Simulation summary

| Crystal | Space group | Theory | Remark | Result |
|---|---|---|---|---|
| RbTlIn2Cl4 | P2/m | PBEsol | - | G_Hill 6.91 GPa; VRH Young's modulus 18.73 GPa; ν_VRH 0.355; longitudinal sound velocity vl (polycrystalline) 2.684 km s⁻¹; shear sound speed (polycrystalline) 1.272 km s⁻¹ |
| PdS2F | C222_1 | r2SCAN | - | calculated density 4.766 g/cm³; average nearest-neighbor distance 2.052 Å; a 6.206 Å; unit cell dimension b 7.493 Å; lattice parameter c 5.681 Å; first-shell ⟨d⟩ at the S site 1.943 Å |
| AgAl2AsTe2 | I-4m2 | PET-MAD-S 1.6 (machine-learned potential) | without LO-TO splitting | highest-frequency Γ mode without LO–TO splitting 363 1/cm |
| WCu2 | I4/mmm | HSE06 | - | theoretical VBM–CBM gap 0.00 eV |